Formula & Symmetry & Case & Functional & Volume per atom [Å3/atom] \\
\hline
MoRu6Co & Cmm2 & -0.8% uniaxial strain along [010] & r2SCAN & 13.4 \\